Computed values

With r²SCAN, we obtain for ZnAlPSe (Pmn2_1) a density of 3.90 g/cm³, an energy above competing phases of 13 meV/atom and a cohesive energy of 3.53 eV/atom.

Calculations on NaLiGeO3 (C2) with GGA-PBE yield a density of 3.20 g/cm³, an energy above competing phases of 36 meV/atom and a cohesive energy of 4.47 eV/atom.

Calculations on Y2NiAl4Si2 (I4/mmm) with r²SCAN yield a density of 4.13 g/cm³, an energy above competing phases of -20 meV/atom, a cohesive energy of 4.72 eV/atom and a states at Fermi level of 0.33 per eV per atom.

Calculations on CaYbS2 (P4/mmm) with r²SCAN yield a density of 5.15 g/cm³, an energy above competing phases of 12 meV/atom, a cohesive energy of 4.95 eV/atom and a states at Fermi level of 0.33 per eV per atom.

With r²SCAN, we obtain for CaCeV2O8 (I-4m2) a density of 4.14 g/cm³, an energy above competing phases of -44 meV/atom and a cohesive energy of 6.27 eV/atom.

With rev-vdW-DF2, we obtain for BaPdS2 (Cmcm) a density of 5.06 g/cm³ and an energy above competing phases of 10 meV/atom.

Calculations on Fe2Co4SiAs (P4/mmm) with r²SCAN yield a density of 8.15 g/cm³, an energy above competing phases of 95 meV/atom, a cohesive energy of 4.69 eV/atom and a states at Fermi level of 0.32 per eV per atom.

Calculations on Sr2AlNbO6 (Fm-3m) with r²SCAN yield a density of 5.50 g/cm³, an energy above competing phases of -49 meV/atom and a cohesive energy of 6.36 eV/atom.